Simulation summary

r2SCAN on r2SCAN+rVV10 geometries gives an O atom (in C6H17HfN2O2; bonded to O and Hf) of the adsorbed product of the step O-Hf(NEtMe)3* + H2O2 → O-Hf(NEtMe)2(OOH)* + HNEtMe (earlier: Hf(NEtMe)4 binds at O-H and loses NEtMe as HNEtMe) on silanol-terminated SiO₂ (α-cristobalite, (101) face) with 4.9 single ≡Si–OH sites per nm² (adsorbate coverage of 0.61 per nm²) (remark: the product may have lower forms) a Q_Bader of O (ground state) of -0.60 e.
r2SCAN on r2SCAN+rVV10 geometries predicts that a surface O atom (bonded to 2 Hf, and to Hf of the adsorbate; 0.7 Å below the adsorbate-free surface's top heavy atom) beside the adsorbed product of the step O-H* + O-Hf(NMe2)3* → (O)2Hf(NMe2)2* + HNMe2 (earlier: Hf(NMe2)4 binds at O-H and loses NMe2 as HNMe2) on hydroxylated monoclinic HfO₂ (1̄11) facet with 2.3 terminal OH and 2.3 μ-OH groups per nm² (adsorbate coverage of 0.76 per nm²) (remark: the product may have lower forms) has a Q_Bader of O (ground state) of -1.28 e and a Bader charge on O in the core-hole state, including the charge of the hole of -0.78 e.
r²SCAN gives a nearest-neighbor Oᵢ–Ge(Al) pair in corundum (alumina) (net charge -3 e) a Bader charge on a single O atom at 2.6 Å from the defect centre of -1.61 e, a Bader charge on a single Al atom at 2.7 Å from the defect centre of 2.51 e, a Bader charge on a single O atom at 3.1 Å from the defect centre of -1.69 e, a Bader charge on a single O atom at 3.4 Å from the defect centre of -1.67 e, a Bader charge on a single O atom at 3.5 Å from the defect centre of -1.62 e and a Bader charge on a single Al atom at 3.7 Å from the defect centre of 2.52 e.
r²SCAN gives one additional O atom incorporated in an amorphous Ru₃₇Ta₃₇N₂₆ matrix (in one cell, at the highest saddle of the easiest endless path, with nearby atoms Ta 1.97, Ta 1.97, Ru 2.18 Å away) (remark: a learned potential made the glass) a Bader effective charge of O of -1.22 e, an approximate V̄_O per atom of 12.3 Å3 and a largest shift in a host atom's position (one ruthenium atom) of 0.42 angstrom.
r2SCAN on r2SCAN+rVV10 geometries predicts that an O atom (in C5H13O2Si; bonded to C and Si) of reacted Si(nPr)(OMe)3 (split into C5H13O2Si (on Mo) and CH3O (on Mo)) on adsorbate-free Mo(110) (adsorbate coverage of 0.65 per nm²) (remark: other products may be lower) has a Q_Bader of O (ground state) of -1.39 e, a Bader charge on O in the core-hole state, including the charge of the hole of -0.80 e and an extra electrons in the adsorbate's Bader volumes with the core hole relative to the ground state (overestimate of charge transfer) of 0.63.
r²SCAN predicts that a nearest-neighbor Hᵢ–Li(Zn) pair in monoclinic IGZO (P2/m) (net charge 0, row-wise ordering of Ga and Zn atoms) has a Bader charge on a single O atom at 1.4 Å from the defect centre of -1.35 e, a Bader charge on a single O atom at 1.7 Å from the defect centre of -1.30 e, an O Bader charge averaged over 2 atoms located 2.4 Å from the center of the defect of -1.33 e, a Bader charge on a single O atom at 2.6 Å from the defect centre of -1.31 e, a Bader charge on a single Ga atom at 2.9 Å from the defect centre of 1.94 e and a Bader charge on a single Zn atom at 2.9 Å from the defect centre of 1.34 e.
r2SCAN on r2SCAN+rVV10 geometries gives an O atom (in C4MoO4; bonded to C; O-C 1.14 Å; one of 2 alike) of reacted Mo(CO)6 (split into C4MoO4 (on Rh) and 2 × CO (on Rh)) on adsorbate-free Rh(111) (adsorbate coverage of 1.01 per nm²) (remark: other products may be lower) a Q_Bader of O (ground state) of -1.11 e and a max–min spread in initial-state O 1s chemical shifts among like atoms of 0.27 eV.
r²SCAN predicts that a Bi(In) center in bixbyite indium oxide (charge +2, on the In site with 6 O at 2.18 Å, atom: O with 1 Bi at 2.12 Å and 3 In at 2.20 to 2.30 Å, 2.1 Å from the defect) has a QTAIM atomic charge of O in the ground state of -1.21 e and a defect-induced change in the Bader charge on oxygen of 0.08 e.
r²SCAN gives a F(O) center in monoclinic HZO (Pc) (polar orthorhombic phase, alternating Hf/Zr (001) layers, charge state +1, O site coordinated by 2 Hf (2.04–2.13 Å) and 1 Zr (2.17 Å)) an O Bader charge averaged over 2 atoms located 2.8 Å from the center of the defect of -1.33 e, a Bader charge on a single O atom at 2.9 Å from the defect centre of -1.32 e, a Bader charge on a single O atom at 3.0 Å from the defect centre of -1.32 e, a Bader charge on a single O atom at 3.1 Å from the defect centre of -1.34 e, a Bader charge on a single Zr atom at 3.2 Å from the defect centre of 2.67 e and a Bader charge on a single O atom at 3.4 Å from the defect centre of -1.33 e.
r²SCAN predicts that a N(O) center in alpha-tin monoxide (P4/nmm) (charge -1, atom: O with 4 Sn at 2.17 to 2.28 Å and 1 N at 2.77 Å, 2.8 Å from the defect) has a QTAIM atomic charge of O in the ground state of -1.32 e and a defect-induced change in the Bader charge on oxygen of 0.00 e.
r2SCAN on r2SCAN+rVV10 geometries gives an O atom (in CO2; bonded to C) of reacted CO2 (inserted into a surface Si-Si bond) on OH/H-terminated Si(100)-(2×1) (one of each per dimer, all OH on the same side of the dimer row) (adsorbate coverage of 0.85 per nm²) (remark: other products may be lower; less sure, as electrons probably drifted into a level that the hole pulls down) a Bader charge on O in the core-hole state, including the charge of the hole of -0.71 e and an extra electrons in the adsorbate's Bader volumes with the core hole relative to the ground state (overestimate of charge transfer) of 0.46.
r²SCAN gives a nearest-neighbor V(O)–S(O) pair in beta-gallium oxide (C2/m) (defect charge 0, O site with CN = 3, host d(O–Ga) = 1.84–1.94 Å) a Bader charge on a single O atom at 3.3 Å from the defect centre of -1.30 e, a Bader charge on a single Ga atom at 3.3 Å from the defect centre of 1.87 e, a Bader charge on a single Ga atom at 3.4 Å from the defect centre of 1.89 e, a Bader charge on a single O atom at 3.7 Å from the defect centre of -1.31 e, an O Bader charge averaged over 3 atoms located 3.8 Å from the center of the defect of -1.30 e and an O Bader charge averaged over 2 atoms located 3.9 Å from the center of the defect of -1.30 e.